DFT results

At the HSE06 level, a Si dangling bond (backed by three Si, a centre of the Pb family) near the interface of SiO₂ on Si₀.₇₅Ge₀.₂₅(110) with the in-plane lattice parameter of the Si₀.₇₅Ge₀.₂₅ fixed to that of Si (within Si₀.₇₅Ge₀.₂₅, 1.0 Å from interface no. 1) (remark: one site in one model; one charge is only metastable; this method failed its lab check on Si and SiC) shows a Fermi level position above the Si₀.₇₅Ge₀.₂₅ VBM where the stable charge state changes between +1 and 0 of -0.16 eV, an energy from the +1/0 defect transition level up to the Si₀.₇₅Ge₀.₂₅ CBM of 1.05 eV, a (+1/0) charge transition level above the VBM of amorphous SiO₂ of 3.66 eV and an E_C − E_t (+1/0, a-SiO₂) of 3.82 eV. According to HISS, a Si vacancy near the interface of HfO2/SiO2 on Si0.75Ge0.25(001) strained to Si (1.7 Å into the Si0.75Ge0.25 from interface 1, the upper (001) face of Si0.75Ge0.25 against SiO2, at a site bonded to 1 Ge + 3 Si) (remark: one site in one model; one charge is only metastable; a nearby site is lower; a lower state of another sort isn't counted; includes a wider rearrangement of the stack; not converged with the cell's size; the same calculation in HSE06 missed its lab check) has a Fermi level position above the Si₀.₇₅Ge₀.₂₅ VBM where the stable charge state changes between -1 and -2 of 1.22 eV.